1. BaGa2Se2S2 (space group Cccm), electrons: HSE06 + spin-orbit coupling Seebeck coefficient at 300 K (doping 1e+18 per cm³) -380 μV/K, Seebeck coefficient at 300 K (doping 1e+19 per cm³) -191 μV/K, Seebeck coefficient at 300 K (doping 1e+20 per cm³) -61 μV/K, Seebeck coefficient at 300 K (doping 1e+21 per cm³) -24 μV/K
2. AgAuTe4 (space group P2/c, #13), p-type transport: r2SCAN + spin-orbit coupling (remark: The undoped crystal's own electrons and holes change the coefficient by 10 μV/K or more up to 10²⁰ per cm³ at 300 K, up to 10²⁰ at 600 K and up to 10²⁰ at 900 K, and the second set's often at heavier doping and lower temperature too. Those values, of which some even have their sign reversed, hang on the overlap, and on giving electrons and holes the same relaxation time. r2SCAN can close a real gap. HSE06 gives these bands a gap of 0.05 eV) Seebeck coefficient at 300 K (doping 1e+18 per cm³) 5 μV/K, Seebeck coefficient at 300 K (doping 1e+19 per cm³) 15 μV/K, Seebeck coefficient at 300 K (doping 1e+20 per cm³) 70 μV/K, Seebeck coefficient at 300 K (doping 1e+21 per cm³) 34 μV/K
3. rock-salt CsBr (space group Fm-3m, #225), p-type transport: HSE06 + spin-orbit coupling Seebeck coefficient at 300 K (doping 1e+18 per cm³) 755 μV/K, Seebeck coefficient at 300 K (doping 1e+19 per cm³) 556 μV/K, Seebeck coefficient at 300 K (doping 1e+20 per cm³) 358 μV/K, Seebeck coefficient at 300 K (doping 1e+21 per cm³) 165 μV/K
4. CoSi3P3 (space group P21, #4), p-type transport: r2SCAN + spin-orbit coupling (remark: The undoped crystal's own electrons and holes change the coefficient by 10 μV/K or more up to 10¹⁸ per cm³ at 900 K, and the second set's often at heavier doping and lower temperature too. Those values hang on the gap, and on giving electrons and holes the same relaxation time. r2SCAN usually makes a gap too narrow. HSE06 gives these bands a gap of 1.87 eV) Seebeck coefficient at 300 K (doping 1e+18 per cm³) 654 μV/K, Seebeck coefficient at 300 K (doping 1e+19 per cm³) 456 μV/K, Seebeck coefficient at 300 K (doping 1e+20 per cm³) 264 μV/K, Seebeck coefficient at 300 K (doping 1e+21 per cm³) 95 μV/K
5. LiYGa4 (space group P-6m2), holes: r2SCAN + spin-orbit coupling (remark: The undoped crystal's own electrons and holes change the coefficient by 10 μV/K or more up to 10²⁰ per cm³ at 300 K, up to 10²⁰ at 600 K and up to 10²⁰ at 900 K, and the second set's often at heavier doping and lower temperature too. Those values, of which some even have their sign reversed, hang on the overlap, and on giving electrons and holes the same relaxation time. r2SCAN can close a real gap. HSE06 gives these bands no gap) Seebeck coefficient at 300 K (doping 1e+18 per cm³) -14 μV/K, Seebeck coefficient at 300 K (doping 1e+19 per cm³) -14 μV/K, Seebeck coefficient at 300 K (doping 1e+20 per cm³) -12 μV/K, Seebeck coefficient at 300 K (doping 1e+21 per cm³) 16 μV/K
6. AlSiO3 (space group P-31m, #162), conduction electrons: r2SCAN + spin-orbit coupling Seebeck coefficient at 300 K (doping 1e+18 per cm³) -775 μV/K, Seebeck coefficient at 300 K (doping 1e+19 per cm³) -577 μV/K, Seebeck coefficient at 300 K (doping 1e+20 per cm³) -380 μV/K, Seebeck coefficient at 300 K (doping 1e+21 per cm³) -194 μV/K
7. La4Ti3O12 (space group R-3, #148), conduction electrons: r2SCAN + spin-orbit coupling Seebeck coefficient at 300 K (doping 1e+18 per cm³) -791 μV/K, Seebeck coefficient at 300 K (doping 1e+19 per cm³) -593 μV/K, Seebeck coefficient at 300 K (doping 1e+20 per cm³) -397 μV/K, Seebeck coefficient at 300 K (doping 1e+21 per cm³) -209 μV/K
8. TaNb3V4O20 (space group Pm), electrons: HSE06 + spin-orbit coupling Seebeck coefficient at 300 K (doping 1e+18 per cm³) -494 μV/K, Seebeck coefficient at 300 K (doping 1e+19 per cm³) -302 μV/K, Seebeck coefficient at 300 K (doping 1e+20 per cm³) -138 μV/K, Seebeck coefficient at 300 K (doping 1e+21 per cm³) -41 μV/K
9. ordered Cd0.5Zn0.5Se0.5S0.5 (space group R3m, #160), p-type transport: r2SCAN + spin-orbit coupling (remark: The undoped crystal's own electrons and holes change the coefficient by 10 μV/K or more up to 10¹⁸ per cm³ at 900 K, and the second set's often at heavier doping and lower temperature too. Those values hang on the gap, and on giving electrons and holes the same relaxation time. r2SCAN usually makes a gap too narrow. HSE06 gives these bands a gap of 1.49 eV) Seebeck coefficient at 300 K (doping 1e+18 per cm³) 438 μV/K, Seebeck coefficient at 300 K (doping 1e+19 per cm³) 249 μV/K, Seebeck coefficient at 300 K (doping 1e+20 per cm³) 112 μV/K, Seebeck coefficient at 300 K (doping 1e+21 per cm³) 47 μV/K
10. BaSnF4 (space group P4/nmm), holes: HSE06 + spin-orbit coupling Seebeck coefficient at 300 K (doping 1e+18 per cm³) 732 μV/K, Seebeck coefficient at 300 K (doping 1e+19 per cm³) 533 μV/K, Seebeck coefficient at 300 K (doping 1e+20 per cm³) 335 μV/K, Seebeck coefficient at 300 K (doping 1e+21 per cm³) 144 μV/K
11. LiBa2B5O10 (space group P21/m), electrons: r2SCAN + spin-orbit coupling Seebeck coefficient at 300 K (doping 1e+18 per cm³) -466 μV/K, Seebeck coefficient at 300 K (doping 1e+19 per cm³) -272 μV/K, Seebeck coefficient at 300 K (doping 1e+20 per cm³) -106 μV/K, Seebeck coefficient at 300 K (doping 1e+21 per cm³) -45 μV/K
12. portlandite (Ca(OH)2), conduction electrons: HSE06 + spin-orbit coupling Seebeck coefficient at 300 K (doping 1e+18 per cm³) -402 μV/K, Seebeck coefficient at 300 K (doping 1e+19 per cm³) -212 μV/K, Seebeck coefficient at 300 K (doping 1e+20 per cm³) -68 μV/K
13. Sn3Se2S2 (space group C2/m, #12), p-type transport: r2SCAN + spin-orbit coupling (remark: The undoped crystal's own electrons and holes change the coefficient by 10 μV/K or more up to 10¹⁸ per cm³ at 600 K and up to 10¹⁹ at 900 K, and the second set's often at heavier doping and lower temperature too. Those values, of which some even have their sign reversed, hang on the gap, and on giving electrons and holes the same relaxation time. r2SCAN usually makes a gap too narrow. HSE06 gives these bands a gap of 0.94 eV) Seebeck coefficient at 300 K (doping 1e+18 per cm³) 540 μV/K, Seebeck coefficient at 300 K (doping 1e+19 per cm³) 342 μV/K, Seebeck coefficient at 300 K (doping 1e+20 per cm³) 153 μV/K, Seebeck coefficient at 300 K (doping 1e+21 per cm³) 34 μV/K
14. InGaTeO6 (space group P-31c, #163), conduction electrons: r2SCAN + spin-orbit coupling Seebeck coefficient at 300 K (doping 1e+18 per cm³) -317 μV/K, Seebeck coefficient at 300 K (doping 1e+19 per cm³) -139 μV/K, Seebeck coefficient at 300 K (doping 1e+20 per cm³) -36 μV/K
15. beta-Ca3Al2N4, p-type transport: r2SCAN + spin-orbit coupling Seebeck coefficient at 300 K (doping 1e+18 per cm³) 569 μV/K, Seebeck coefficient at 300 K (doping 1e+19 per cm³) 372 μV/K, Seebeck coefficient at 300 K (doping 1e+20 per cm³) 188 μV/K, Seebeck coefficient at 300 K (doping 1e+21 per cm³) 59 μV/K
16. LiBeBO3 (space group P-1, #2), p-type transport: HSE06 + spin-orbit coupling (remark: The holes are so heavy that they may hop rather than move in bands, which the calculation assumes) Seebeck coefficient at 300 K (doping 1e+18 per cm³) 787 μV/K, Seebeck coefficient at 300 K (doping 1e+19 per cm³) 588 μV/K, Seebeck coefficient at 300 K (doping 1e+20 per cm³) 390 μV/K, Seebeck coefficient at 300 K (doping 1e+21 per cm³) 197 μV/K